Computed values

We ran r2SCAN+rVV10 on an unsupported (110) nanosheet comprising 6 cationic layers of t-ZrO2 (P42/nmc) (orientation given for a 3.6 × 3.6 × 5.2 Å bulk cell, each surface with 2 NH in place of 2 O per 26 Å²) (remark: not checked against measurements; it may have no barrier to the lower form; only metastable) and found that its average bond distance in metal layer 1 counting inward from the surface (mean of top and bottom) is 2.104 Å, its average bond distance in metal layer 2 counting inward from the surface (mean of top and bottom) is 2.165 Å and its average bond distance in metal layer 3 counting inward from the surface (mean of top and bottom) is 2.151 Å.
We ran r2SCAN+rVV10 on a free-standing (110) film of 6 cation layers cut from tetragonal (P42/nmc) Hf0.5Zr0.5O2 (indexed on a 3.6 × 3.6 × 5.2 Å cell, Hf and Zr in alternate planes, with 2 × (O added as a peroxide) on each face per 26 Å² cell) (remark: not checked against measurements; it may have no barrier to the lower form; only metastable) and found that its average bond distance in metal layer 1 counting inward from the surface (mean of top and bottom) is 2.101 Å, its average bond distance in metal layer 2 counting inward from the surface (mean of top and bottom) is 2.148 Å and its average bond distance in metal layer 3 counting inward from the surface (mean of top and bottom) is 2.146 Å.
We ran r2SCAN+rVV10 on a free-standing (111) film of 8 cation layers cut from cubic P-43m HfO2 (bare, held to its symmetry) (remark: not checked against measurements; keeps its phase only while its symmetry is held) and found that its layer-averaged bond length for cation layer 1 (layer 1 at the face with the higher vacuum level) is 2.167 Å, its layer-averaged bond length for cation layer 2 (layer 1 at the face with the higher vacuum level) is 2.160 Å, its layer-averaged bond length for cation layer 3 (layer 1 at the face with the higher vacuum level) is 2.162 Å, its layer-averaged bond length for cation layer 4 (layer 1 at the face with the higher vacuum level) is 2.161 Å, its layer-averaged bond length for cation layer 5 (layer 1 at the face with the higher vacuum level) is 2.161 Å and its layer-averaged bond length for cation layer 6 (layer 1 at the face with the higher vacuum level) is 2.163 Å.
When a free-standing wurtzite (P6_3mc) ZnO(0001) slab with 4 cation layers (2×2 cell, with 1 × (O²⁻ added on the positive face and O²⁻ taken off on the negative face) per 36 Å² cell) is calculated with r2SCAN+rVV10 (remark: not checked against measurements), the mean bond length in cation plane 1 from the P+ surface is 1.988 Å, the mean bond length in cation plane 2 from the P+ surface is 1.978 Å, the mean bond length in cation plane 3 from the P+ surface is 1.971 Å and the mean bond length in cation plane 4 from the P+ surface is 1.899 Å.